compound & case & method & remark & result \\
\hline
gaseous GaMe2(OtBu) & name: (tert-butoxo)dimethylgallium & binary-encounter-Bethe (BEB) theory on G0W0 levels//ωB97X-D3(BJ) & not checked against measurements & Maxwell-averaged electron ionisation rate coefficient ⟨σv⟩ at T$_e$ = 2 eV 4.5e-16 m³/s; Maxwell-averaged electron ionisation rate coefficient ⟨σv⟩ at T$_e$ = 3 eV 4e-15 m³/s; Maxwell-averaged electron ionisation rate coefficient ⟨σv⟩ at T$_e$ = 5 eV 2.8e-14 m³/s; Maxwell-averaged electron ionisation rate coefficient ⟨σv⟩ at T$_e$ = 10 eV 1.5e-13 m³/s \\
gaseous BH(NH3) & name: amminehydridoboron & binary-encounter-Bethe (BEB) theory on G0W0 levels//ωB97X-D3(BJ) & not checked against measurements; a ground state's spin is unsure & Maxwell-averaged electron ionisation rate coefficient ⟨σv⟩ at T$_e$ = 2 eV 1.6e-15 m³/s; Maxwell-averaged electron ionisation rate coefficient ⟨σv⟩ at T$_e$ = 3 eV 6.3e-15 m³/s; Maxwell-averaged electron ionisation rate coefficient ⟨σv⟩ at T$_e$ = 5 eV 2.3e-14 m³/s; Maxwell-averaged electron ionisation rate coefficient ⟨σv⟩ at T$_e$ = 10 eV 7.3e-14 m³/s \\
gaseous WSF3 & name: trifluorosulfidotungsten & binary-encounter-Bethe (BEB) theory on G0W0 levels//ωB97X-D3(BJ) & not checked against measurements & Maxwell-averaged electron ionisation rate coefficient ⟨σv⟩ at T$_e$ = 2 eV 2.3e-16 m³/s; Maxwell-averaged electron ionisation rate coefficient ⟨σv⟩ at T$_e$ = 3 eV 1.9e-15 m³/s; Maxwell-averaged electron ionisation rate coefficient ⟨σv⟩ at T$_e$ = 5 eV 1.3e-14 m³/s; Maxwell-averaged electron ionisation rate coefficient ⟨σv⟩ at T$_e$ = 10 eV 7e-14 m³/s \\
gaseous RuCp(allyl) & name: (allyl)(cyclopentadienyl)ruthenium & binary-encounter-Bethe (BEB) theory on G0W0 levels//ωB97X-D3(BJ) & not checked against measurements & Maxwell-averaged electron ionisation rate coefficient ⟨σv⟩ at T$_e$ = 2 eV 2.1e-15 m³/s; Maxwell-averaged electron ionisation rate coefficient ⟨σv⟩ at T$_e$ = 3 eV 1.1e-14 m³/s; Maxwell-averaged electron ionisation rate coefficient ⟨σv⟩ at T$_e$ = 5 eV 5.5e-14 m³/s; Maxwell-averaged electron ionisation rate coefficient ⟨σv⟩ at T$_e$ = 10 eV 2.3e-13 m³/s \\
gaseous GeHCl2 & name: dichlorogermyl radical & binary-encounter-Bethe (BEB) theory on G0W0 levels//ωB97X-D3(BJ) & not checked against measurements & Maxwell-averaged electron ionisation rate coefficient ⟨σv⟩ at T$_e$ = 2 eV 2.6e-16 m³/s; Maxwell-averaged electron ionisation rate coefficient ⟨σv⟩ at T$_e$ = 3 eV 2.3e-15 m³/s; Maxwell-averaged electron ionisation rate coefficient ⟨σv⟩ at T$_e$ = 5 eV 1.6e-14 m³/s; Maxwell-averaged electron ionisation rate coefficient ⟨σv⟩ at T$_e$ = 10 eV 8e-14 m³/s \\
gaseous AlH(PH3) & name: hydrido(phosphine)aluminium & binary-encounter-Bethe (BEB) theory on G0W0 levels//ωB97X-D3(BJ) & not checked against measurements & Maxwell-averaged electron ionisation rate coefficient ⟨σv⟩ at T$_e$ = 2 eV 1.4e-15 m³/s; Maxwell-averaged electron ionisation rate coefficient ⟨σv⟩ at T$_e$ = 3 eV 6.8e-15 m³/s; Maxwell-averaged electron ionisation rate coefficient ⟨σv⟩ at T$_e$ = 5 eV 2.9e-14 m³/s; Maxwell-averaged electron ionisation rate coefficient ⟨σv⟩ at T$_e$ = 10 eV 1.1e-13 m³/s \\
gaseous SnMeBr3 & name: tribromo(methyl)tin & binary-encounter-Bethe (BEB) theory on G0W0 levels//ωB97X-D3(BJ) & not checked against measurements & Maxwell-averaged electron ionisation rate coefficient ⟨σv⟩ at T$_e$ = 2 eV 5.7e-16 m³/s; Maxwell-averaged electron ionisation rate coefficient ⟨σv⟩ at T$_e$ = 3 eV 4.9e-15 m³/s; Maxwell-averaged electron ionisation rate coefficient ⟨σv⟩ at T$_e$ = 5 eV 3.2e-14 m³/s; Maxwell-averaged electron ionisation rate coefficient ⟨σv⟩ at T$_e$ = 10 eV 1.6e-13 m³/s \\
gaseous SnCl(NH2)2 & name: diamidochlorotin & binary-encounter-Bethe (BEB) theory on G0W0 levels//ωB97X-D3(BJ) & not checked against measurements & Maxwell-averaged electron ionisation rate coefficient ⟨σv⟩ at T$_e$ = 2 eV 5e-16 m³/s; Maxwell-averaged electron ionisation rate coefficient ⟨σv⟩ at T$_e$ = 3 eV 3.6e-15 m³/s; Maxwell-averaged electron ionisation rate coefficient ⟨σv⟩ at T$_e$ = 5 eV 2.2e-14 m³/s; Maxwell-averaged electron ionisation rate coefficient ⟨σv⟩ at T$_e$ = 10 eV 1e-13 m³/s \\
gaseous PtOCl2 & name: dichlorooxoplatinum & binary-encounter-Bethe (BEB) theory on Hartree-Fock orbitals with an ωB97M-V threshold & not checked against measurements; its ionization threshold is unsure; a ground state's spin is unsure & Maxwell-averaged electron ionisation rate coefficient ⟨σv⟩ at T$_e$ = 2 eV 1.7e-16 m³/s; Maxwell-averaged electron ionisation rate coefficient ⟨σv⟩ at T$_e$ = 3 eV 1.7e-15 m³/s \\
gaseous GaCl2(hmds) & name: (bis(trimethylsilyl)amido)dichlorogallium & binary-encounter-Bethe (BEB) theory on Hartree-Fock orbitals with an ωB97M-V threshold & not checked against measurements & Maxwell-averaged electron ionisation rate coefficient ⟨σv⟩ at T$_e$ = 2 eV 5.1e-16 m³/s; Maxwell-averaged electron ionisation rate coefficient ⟨σv⟩ at T$_e$ = 3 eV 4.9e-15 m³/s; Maxwell-averaged electron ionisation rate coefficient ⟨σv⟩ at T$_e$ = 5 eV 3.7e-14 m³/s; Maxwell-averaged electron ionisation rate coefficient ⟨σv⟩ at T$_e$ = 10 eV 2.1e-13 m³/s \\
gaseous BaCl2 & name: barium dichloride & binary-encounter-Bethe (BEB) theory on G0W0 levels//ωB97X-D3(BJ) & not checked against measurements; too low, as an outer core shell is left out & Maxwell-averaged electron ionisation rate coefficient ⟨σv⟩ at T$_e$ = 2 eV 6.4e-16 m³/s; Maxwell-averaged electron ionisation rate coefficient ⟨σv⟩ at T$_e$ = 3 eV 4.8e-15 m³/s; Maxwell-averaged electron ionisation rate coefficient ⟨σv⟩ at T$_e$ = 5 eV 2.7e-14 m³/s; Maxwell-averaged electron ionisation rate coefficient ⟨σv⟩ at T$_e$ = 10 eV 1.1e-13 m³/s \\
gaseous CuCp(N2) & name: (cyclopentadienyl)(dinitrogen)copper & binary-encounter-Bethe (BEB) theory on G0W0 levels//ωB97X-D3(BJ) & not checked against measurements & Maxwell-averaged electron ionisation rate coefficient ⟨σv⟩ at T$_e$ = 2 eV 8.6e-16 m³/s; Maxwell-averaged electron ionisation rate coefficient ⟨σv⟩ at T$_e$ = 3 eV 5.1e-15 m³/s; Maxwell-averaged electron ionisation rate coefficient ⟨σv⟩ at T$_e$ = 5 eV 2.7e-14 m³/s; Maxwell-averaged electron ionisation rate coefficient ⟨σv⟩ at T$_e$ = 10 eV 1.3e-13 m³/s \\
gaseous SbClBr & name: bromochloroantimony & binary-encounter-Bethe (BEB) theory on G0W0 levels//ωB97X-D3(BJ) & not checked against measurements & Maxwell-averaged electron ionisation rate coefficient ⟨σv⟩ at T$_e$ = 2 eV 5.5e-16 m³/s; Maxwell-averaged electron ionisation rate coefficient ⟨σv⟩ at T$_e$ = 3 eV 4e-15 m³/s; Maxwell-averaged electron ionisation rate coefficient ⟨σv⟩ at T$_e$ = 5 eV 2.3e-14 m³/s; Maxwell-averaged electron ionisation rate coefficient ⟨σv⟩ at T$_e$ = 10 eV 1.1e-13 m³/s \\
gaseous MoClI & name: chloroiodomolybdenum & binary-encounter-Bethe (BEB) theory on G0W0 levels//ωB97X-D3(BJ) & not checked against measurements & Maxwell-averaged electron ionisation rate coefficient ⟨σv⟩ at T$_e$ = 2 eV 7.9e-16 m³/s; Maxwell-averaged electron ionisation rate coefficient ⟨σv⟩ at T$_e$ = 3 eV 5.5e-15 m³/s; Maxwell-averaged electron ionisation rate coefficient ⟨σv⟩ at T$_e$ = 5 eV 3e-14 m³/s; Maxwell-averaged electron ionisation rate coefficient ⟨σv⟩ at T$_e$ = 10 eV 1.3e-13 m³/s \\
gaseous Cu(OH)(iPr-amd) & name: (N,N'-diisopropylacetamidinato)(hydroxo)copper & binary-encounter-Bethe (BEB) theory on Hartree-Fock orbitals with an ωB97M-V threshold & not checked against measurements & Maxwell-averaged electron ionisation rate coefficient ⟨σv⟩ at T$_e$ = 2 eV 6.9e-16 m³/s; Maxwell-averaged electron ionisation rate coefficient ⟨σv⟩ at T$_e$ = 3 eV 4.8e-15 m³/s; Maxwell-averaged electron ionisation rate coefficient ⟨σv⟩ at T$_e$ = 5 eV 3.1e-14 m³/s; Maxwell-averaged electron ionisation rate coefficient ⟨σv⟩ at T$_e$ = 10 eV 1.7e-13 m³/s \\
gaseous GaCl2(OPh) & name: dichloro(phenoxo)gallium & binary-encounter-Bethe (BEB) theory on G0W0 levels//ωB97X-D3(BJ) & not checked against measurements & Maxwell-averaged electron ionisation rate coefficient ⟨σv⟩ at T$_e$ = 2 eV 6.4e-16 m³/s; Maxwell-averaged electron ionisation rate coefficient ⟨σv⟩ at T$_e$ = 3 eV 5e-15 m³/s; Maxwell-averaged electron ionisation rate coefficient ⟨σv⟩ at T$_e$ = 5 eV 3.2e-14 m³/s; Maxwell-averaged electron ionisation rate coefficient ⟨σv⟩ at T$_e$ = 10 eV 1.7e-13 m³/s \\
gaseous NiCl2(C2H4) & name: dichloro(ethylene)nickel & binary-encounter-Bethe (BEB) theory on G0W0 levels//ωB97X-D3(BJ) & not checked against measurements & Maxwell-averaged electron ionisation rate coefficient ⟨σv⟩ at T$_e$ = 2 eV 2.9e-16 m³/s; Maxwell-averaged electron ionisation rate coefficient ⟨σv⟩ at T$_e$ = 3 eV 2.7e-15 m³/s; Maxwell-averaged electron ionisation rate coefficient ⟨σv⟩ at T$_e$ = 5 eV 1.8e-14 m³/s; Maxwell-averaged electron ionisation rate coefficient ⟨σv⟩ at T$_e$ = 10 eV 9.9e-14 m³/s \\
gaseous RhOCl2 & name: dichlorooxorhodium & binary-encounter-Bethe (BEB) theory on G0W0 levels//ωB97X-D3(BJ) & not checked against measurements & Maxwell-averaged electron ionisation rate coefficient ⟨σv⟩ at T$_e$ = 2 eV 2.3e-16 m³/s; Maxwell-averaged electron ionisation rate coefficient ⟨σv⟩ at T$_e$ = 3 eV 2.2e-15 m³/s; Maxwell-averaged electron ionisation rate coefficient ⟨σv⟩ at T$_e$ = 5 eV 1.6e-14 m³/s; Maxwell-averaged electron ionisation rate coefficient ⟨σv⟩ at T$_e$ = 10 eV 8.7e-14 m³/s \\
gaseous GaCl3(OH2) & name: aquatrichlorogallium & binary-encounter-Bethe (BEB) theory on G0W0 levels//ωB97X-D3(BJ) & not checked against measurements & Maxwell-averaged electron ionisation rate coefficient ⟨σv⟩ at T$_e$ = 2 eV 2.6e-16 m³/s; Maxwell-averaged electron ionisation rate coefficient ⟨σv⟩ at T$_e$ = 3 eV 2.6e-15 m³/s; Maxwell-averaged electron ionisation rate coefficient ⟨σv⟩ at T$_e$ = 5 eV 1.9e-14 m³/s; Maxwell-averaged electron ionisation rate coefficient ⟨σv⟩ at T$_e$ = 10 eV 1e-13 m³/s \\
gaseous TiCl(NH3) & name: amminechlorotitanium & binary-encounter-Bethe (BEB) theory on G0W0 levels//ωB97X-D3(BJ) & not checked against measurements; a ground state's spin is unsure & Maxwell-averaged electron ionisation rate coefficient ⟨σv⟩ at T$_e$ = 2 eV 2e-15 m³/s; Maxwell-averaged electron ionisation rate coefficient ⟨σv⟩ at T$_e$ = 3 eV 8.7e-15 m³/s; Maxwell-averaged electron ionisation rate coefficient ⟨σv⟩ at T$_e$ = 5 eV 3.4e-14 m³/s; Maxwell-averaged electron ionisation rate coefficient ⟨σv⟩ at T$_e$ = 10 eV 1.2e-13 m³/s \\
gaseous Co(CO)3(NO) & name: tricarbonyl(nitrosyl)cobalt & binary-encounter-Bethe (BEB) theory on Hartree-Fock orbitals with an ωB97M-V threshold & not checked against measurements; its ionization threshold is unsure; spin-contaminated & Maxwell-averaged electron ionisation rate coefficient ⟨σv⟩ at T$_e$ = 2 eV 3.4e-16 m³/s; Maxwell-averaged electron ionisation rate coefficient ⟨σv⟩ at T$_e$ = 3 eV 2.1e-15 m³/s; Maxwell-averaged electron ionisation rate coefficient ⟨σv⟩ at T$_e$ = 5 eV 1.2e-14 m³/s \\
gaseous OF & name: oxygen monofluoride & binary-encounter-Bethe (BEB) theory on G0W0 levels//ωB97X-D3(BJ) & not checked against measurements & Maxwell-averaged electron ionisation rate coefficient ⟨σv⟩ at T$_e$ = 2 eV 9.7e-18 m³/s; Maxwell-averaged electron ionisation rate coefficient ⟨σv⟩ at T$_e$ = 3 eV 1.4e-16 m³/s; Maxwell-averaged electron ionisation rate coefficient ⟨σv⟩ at T$_e$ = 5 eV 1.4e-15 m³/s; Maxwell-averaged electron ionisation rate coefficient ⟨σv⟩ at T$_e$ = 10 eV 1.1e-14 m³/s \\
gaseous BCl2(PH3) & name: dichloro(phosphine)boron & binary-encounter-Bethe (BEB) theory on G0W0 levels//ωB97X-D3(BJ) & not checked against measurements & Maxwell-averaged electron ionisation rate coefficient ⟨σv⟩ at T$_e$ = 2 eV 8.8e-16 m³/s; Maxwell-averaged electron ionisation rate coefficient ⟨σv⟩ at T$_e$ = 3 eV 4.9e-15 m³/s; Maxwell-averaged electron ionisation rate coefficient ⟨σv⟩ at T$_e$ = 5 eV 2.5e-14 m³/s; Maxwell-averaged electron ionisation rate coefficient ⟨σv⟩ at T$_e$ = 10 eV 1.1e-13 m³/s \\
gaseous ScH(NHMe)2 & name: hydridobis(methylamido)scandium & binary-encounter-Bethe (BEB) theory on G0W0 levels//ωB97X-D3(BJ) & not checked against measurements & Maxwell-averaged electron ionisation rate coefficient ⟨σv⟩ at T$_e$ = 2 eV 7.5e-16 m³/s; Maxwell-averaged electron ionisation rate coefficient ⟨σv⟩ at T$_e$ = 3 eV 5e-15 m³/s; Maxwell-averaged electron ionisation rate coefficient ⟨σv⟩ at T$_e$ = 5 eV 2.8e-14 m³/s; Maxwell-averaged electron ionisation rate coefficient ⟨σv⟩ at T$_e$ = 10 eV 1.3e-13 m³/s \\
gaseous RuOBr & name: bromooxoruthenium & binary-encounter-Bethe (BEB) theory on G0W0 levels//ωB97X-D3(BJ) & not checked against measurements; a ground state's spin is unsure & Maxwell-averaged electron ionisation rate coefficient ⟨σv⟩ at T$_e$ = 2 eV 4e-16 m³/s; Maxwell-averaged electron ionisation rate coefficient ⟨σv⟩ at T$_e$ = 3 eV 3.1e-15 m³/s; Maxwell-averaged electron ionisation rate coefficient ⟨σv⟩ at T$_e$ = 5 eV 1.8e-14 m³/s; Maxwell-averaged electron ionisation rate coefficient ⟨σv⟩ at T$_e$ = 10 eV 8.7e-14 m³/s \\
gaseous Se(SiH3)Cl & name: chloro(silyl)selenium & binary-encounter-Bethe (BEB) theory on G0W0 levels//ωB97X-D3(BJ) & not checked against measurements & Maxwell-averaged electron ionisation rate coefficient ⟨σv⟩ at T$_e$ = 2 eV 4.2e-16 m³/s; Maxwell-averaged electron ionisation rate coefficient ⟨σv⟩ at T$_e$ = 3 eV 3.3e-15 m³/s; Maxwell-averaged electron ionisation rate coefficient ⟨σv⟩ at T$_e$ = 5 eV 2e-14 m³/s; Maxwell-averaged electron ionisation rate coefficient ⟨σv⟩ at T$_e$ = 10 eV 9.9e-14 m³/s \\
gaseous Sn(iPr)(NMe2)3 & name: tris(dimethylamido)(isopropyl)tin & binary-encounter-Bethe (BEB) theory on G0W0 levels//ωB97X-D3(BJ) & not checked against measurements & Maxwell-averaged electron ionisation rate coefficient ⟨σv⟩ at T$_e$ = 2 eV 1.5e-15 m³/s; Maxwell-averaged electron ionisation rate coefficient ⟨σv⟩ at T$_e$ = 3 eV 1e-14 m³/s; Maxwell-averaged electron ionisation rate coefficient ⟨σv⟩ at T$_e$ = 5 eV 5.8e-14 m³/s; Maxwell-averaged electron ionisation rate coefficient ⟨σv⟩ at T$_e$ = 10 eV 2.9e-13 m³/s \\
gaseous butyrolactone & name: γ-butyrolactone & binary-encounter-Bethe (BEB) theory on G0W0 levels//ωB97X-D3(BJ) & not checked against measurements & Maxwell-averaged electron ionisation rate coefficient ⟨σv⟩ at T$_e$ = 2 eV 1.4e-16 m³/s; Maxwell-averaged electron ionisation rate coefficient ⟨σv⟩ at T$_e$ = 3 eV 1.4e-15 m³/s; Maxwell-averaged electron ionisation rate coefficient ⟨σv⟩ at T$_e$ = 5 eV 1.2e-14 m³/s; Maxwell-averaged electron ionisation rate coefficient ⟨σv⟩ at T$_e$ = 10 eV 7.1e-14 m³/s \\
gaseous LaCl & name: lanthanum monochloride & binary-encounter-Bethe (BEB) theory on G0W0 levels//ωB97X-D3(BJ) & not checked against measurements; a ground state's spin is unsure; spin-contaminated & Maxwell-averaged electron ionisation rate coefficient ⟨σv⟩ at T$_e$ = 2 eV 4.2e-15 m³/s; Maxwell-averaged electron ionisation rate coefficient ⟨σv⟩ at T$_e$ = 3 eV 1.5e-14 m³/s; Maxwell-averaged electron ionisation rate coefficient ⟨σv⟩ at T$_e$ = 5 eV 4.9e-14 m³/s; Maxwell-averaged electron ionisation rate coefficient ⟨σv⟩ at T$_e$ = 10 eV 1.4e-13 m³/s \\
gaseous TaI4 & name: tantalum tetraiodide & binary-encounter-Bethe (BEB) theory on G0W0 levels//ωB97X-D3(BJ) & not checked against measurements & Maxwell-averaged electron ionisation rate coefficient ⟨σv⟩ at T$_e$ = 2 eV 1.8e-15 m³/s; Maxwell-averaged electron ionisation rate coefficient ⟨σv⟩ at T$_e$ = 3 eV 1.2e-14 m³/s; Maxwell-averaged electron ionisation rate coefficient ⟨σv⟩ at T$_e$ = 5 eV 6.2e-14 m³/s; Maxwell-averaged electron ionisation rate coefficient ⟨σv⟩ at T$_e$ = 10 eV 2.6e-13 m³/s \\
gaseous MnMe(CO)3 & name: tricarbonyl(methyl)manganese & binary-encounter-Bethe (BEB) theory on G0W0 levels//ωB97X-D3(BJ) & not checked against measurements; a ground state's spin is unsure & Maxwell-averaged electron ionisation rate coefficient ⟨σv⟩ at T$_e$ = 2 eV 4.8e-16 m³/s; Maxwell-averaged electron ionisation rate coefficient ⟨σv⟩ at T$_e$ = 3 eV 3.2e-15 m³/s; Maxwell-averaged electron ionisation rate coefficient ⟨σv⟩ at T$_e$ = 5 eV 1.9e-14 m³/s; Maxwell-averaged electron ionisation rate coefficient ⟨σv⟩ at T$_e$ = 10 eV 1e-13 m³/s \\
gaseous MnI(CO)4 & name: tetracarbonyliodomanganese & binary-encounter-Bethe (BEB) theory on G0W0 levels//ωB97X-D3(BJ) & not checked against measurements & Maxwell-averaged electron ionisation rate coefficient ⟨σv⟩ at T$_e$ = 2 eV 7.6e-16 m³/s; Maxwell-averaged electron ionisation rate coefficient ⟨σv⟩ at T$_e$ = 3 eV 5e-15 m³/s; Maxwell-averaged electron ionisation rate coefficient ⟨σv⟩ at T$_e$ = 5 eV 2.8e-14 m³/s; Maxwell-averaged electron ionisation rate coefficient ⟨σv⟩ at T$_e$ = 10 eV 1.4e-13 m³/s \\